First-principles data

r2SCAN on HSE06 geometries run on monoclinic HfO2, Cr_{Hf}, charge +2, spin 1, about C1 symmetry, nucleus: O with 1 Cr at 1.76 Å and 2 Hf at 2.16 to 2.19 Å, 1.76 Å from the atom with the most spin (remark: a lower, rearranged state exists) finished: oxygen-17 quadrupole coupling constant (QCC) = -3.01 MHz, Voronoi spin population of the atom = 0.035 electrons
LAK + Landauer transport run on hcp Ru(0001) / 7 atomic planes of N-terminated rock-salt TiN(111) / fcc Rh(111) junction, stacking sequence from the bottom, 9:7:9 surface-cell match, coherency strain at most 1.4%, relative azimuthal rotation of close-packed rows between neighbours 19° then 19° (remark: the same calculation in r2SCAN missed its lab check on sharp joins of pure metals; an idealized interface) finished: RA product = 2.23 fΩ m², electron reflection coefficient R (mean), bottom Ru side incidence = 79.0 %, electron reflection coefficient R (mean), top Rh side incidence = 83.6 %, specific Landauer conductance (per unit area) = 0.3649 ×10¹⁵ S/m²
r2SCAN meta-GGA run on adsorbed silicon atom on the Si-terminated surface of (10-11)-oriented C40 NbSi2, surface atoms displaced to the lowest-energy structure found in the as-cut cell (remark: not checked against measurements; a lower path may exist; this form of the face wouldn't be stable in equilibrium) finished: Vineyard prefactor for hopping across [010] = 38 THz, magnitude of the imaginary frequency at the saddle point, across [010] = 1.6 THz
HSE06 hybrid DFT run on beta-Si3N4 in P63/m, Pb_{Si}, total spin moment of 0 μB in the 0 charge state and 1 μB in the -1 charge state (remark: one charge is never the lowest (negative U)) finished: total mass-weighted distortion ΔQ (0/-1) = 1.74 amu^½ Å, largest atom displacement on changing charge state, 0/-1 = 0.18 Å
optB88-vdW//rev-vdW-DF2 run on H elimination from adsorbed cyclo[CH2CH2CH2CH2CH] to adsorbed cyclo[CH2CH2CH2CHCH] plus adsorbed H on the Si-terminated Mo3Si(110) surface (remark: the same calculation in rev-vdW-DF2 missed its lab check) finished: forward activation barrier from the adsorbed reactant = 1.19 eV
r2SCAN meta-GGA run on La2O3 in P-3m1, A-type structure, in shear on (0001) along [-12-10], other stresses relaxed (remark: the indices depend on the axes' setting, which may be turned 180° about c from the usual one) finished: true shear stress at a shear strain of 1.4% = 0.56 GPa, true shear stress at a shear strain of 3.5% = 1.40 GPa, true shear stress at a shear strain of 7% = 2.72 GPa, true shear stress at a shear strain of 10.5% = 3.85 GPa, true shear stress at a shear strain of 14% = 4.60 GPa, true shear stress at a shear strain of 17.5% = 4.96 GPa
r2SCAN meta-GGA run on amorphous oxide of In and Zn in the atomic ratio 1:3, Zn atom (neighbours O at 1.91, 1.98, 1.99 and 2.05 Å; H at 2.24 Å; nearest metal Zn at 2.70 Å; 2.24 Å from the defect) at interstitial H (charge 0; as H on metal; nearest metals Zn at 1.7 Å, Zn at 2.0 Å, Zn at 2.2 Å, Zn at 2.7 Å and Zn at 2.8 Å) (remark: a learned potential made the glass; the structure isn't a minimum in HSE06; the isotropic part lacks core polarization; this form is never the stable one in HSE06) finished: zinc-67 isotropic hyperfine constant = -16.0 MHz, ⁶⁷Zn hyperfine tensor eigenvalue closest to zero = -14.6 MHz, principal value of A(⁶⁷Zn) with the second-largest magnitude = -16.4 MHz, ⁶⁷Zn HFC tensor principal value of greatest magnitude = -17.1 MHz
HSE06 ΔSCF on r2SCAN+rVV10 geometries run on hydroxylated α-Al2O3(0001), with 15.3 bridging OH per nm², Cl atom (in Cl5Si2; bonded to Si; accepting an H bond from O; Cl-Si 2.19 Å; one of 3 alike) of the adsorbed product of the step O-H* + Si2Cl6 → O-Si(SiCl3)Cl2* + HCl (SiCl3 = trichlorosilyl), coverage 0.73 per nm² (remark: not checked against measurements; the product may have lower forms) finished: Cl 2p3/2 XPS chemical shift referenced to the Cl atom bonded to Si in the free Si2Cl6 molecule = -4.06 eV